tetragonal Li₂SrAg₂ (102) surface (P4/mmm) by DFT-PBEsol -> E_surf 0.64 J/m^2
tetragonal Li₂CaGeO₄ (001) surface (I4̄2m) by DFT-r2SCAN -> E_surf 0.94 J/m^2
orthorhombic ZrSn₂ (101) surface (Fddd) by r2SCAN+rVV10 -> E_surf 1.38 J/m^2
tetragonal Na₂InBi₅ (310) surface (I4/mmm) by r2SCAN+rVV10 -> E_surf 0.44 J/m^2
K3AlO3 (C2/m), (001) surface by DFT-r2SCAN -> E_surf 0.57 J/m^2
Cr3Si-type Nb₃Si (221) surface by DFT-r2SCAN -> E_surf 2.18 J/m^2
orthorhombic SrLu₂S₄ (100) surface (Pnma) by DFT-r2SCAN -> E_surf 0.67 J/m^2
monoclinic La₂IrAu (100) surface (P2₁/m) by DFT-r2SCAN -> E_surf 0.78 J/m^2